First-principles data

hydroxylated (101) face of α-cristobalite SiO2 with 4.9 OH nm⁻² present as single silanols, band of the Hf-O stretch of OH bonded to Hf (one mode per cell) at the reacting site after the step O-Hf(C5H5)(NMe2)(OH)* + H2O → O-Hf(C5H5)(OH)2* + HNMe2 (earlier: HfCp(NMe2)3 binds at O-H and loses NMe2 as HNMe2, then H2O replaces the grafted group's NMe2 with OH, releasing HNMe2), computational cell 1.6 nm² in area / r2SCAN+rVV10 (remark: such values missed their lab check in r2SCAN+rVV10; the product may have lower forms; less sure, as it couples to atoms that were held) / harmonic vibrational wavenumber ν̃: 595 1/cm / ω_harm (D in place of H): 603 1/cm
AlNi in Pm-3m, under (001)[100] shear, all other stress components relaxed / r2SCAN (remark: past the first instability in r2SCAN) / lowest vibrational frequency of a small supercell strained 19.2% in shear (rigid translations removed, imaginary shown as negative): -1.51 THz